Simulation summary

At the r2SCAN on HSE06 geometries level, Cd on Ga's site next to Fe on Ga's site in wurtzite GaN [P63mc] (charge 0, spin 2, about C1 symmetry, nucleus: Ga with 4 N at 1.93 to 1.97 Å, 3.19 Å from the atom with the most spin) shows a quadrupole coupling eQVzz/h of ⁶⁹Ga of 10.3 MHz and a net spin on the atom (in its Voronoi cell) of 0.012 electrons. At the PBEsol on HSE06 geometries level, the In_Ga–S_O pair in β-Ga2O3 (charge +1, spin 1/2, on the O site with 3 Ga at a mean 1.91 Å and the Ga site with 6 O at a mean 2.00 Å, about C1 symmetry, nucleus: Ga with 4 O at 1.81 to 1.89 Å, 2.88 Å from the atom with the most spin) (remark: this charge is never the stable one) shows a quadrupole coupling eQVzz/h of ⁶⁹Ga of 18.4 MHz and a net spin on the atom (in its Voronoi cell) of -0.002 electrons.